the reaction Hf(NH2)Cl4* → HfCl4* + NH2* on Hf/N-terminated HfN(100); rev-vdW-DF2 (remark: the program warned about an electronic state); Hf-N distance in the transition state (breaking bond): 2.97 Å; magnitude of the transition state's imaginary frequency (rigid slab): 185 cm-1; net Bader charge on the adsorbate in the transition state: -1.33 e; zero-point correction to the forward barrier: -0.01 eV